{"compound": "trigonal Ni-Al compound Ni₂Al₃", "space_group": "P-3m1", "system": "off-center substitutional O at the Ni site", "method": "LAK + defect scattering theory", "remark": "not checked against measurements; another form has nearly the same energy", "direction-averaged residual resistivity per atomic percent in the dilute limit [μΩ cm per at.%]": 23.9}
{"compound": "tetragonal pentatungsten trisilicide", "space_group": "I4/mcm", "system": "off-center substitutional C at the W site, Wyckoff position 4b (W)", "method": "LAK + defect scattering theory", "remark": "not checked against measurements; may not be converged with the cell's size; spin-orbit coupling would change it", "direction-averaged residual resistivity per atomic percent in the dilute limit [μΩ cm per at.%]": 47.9}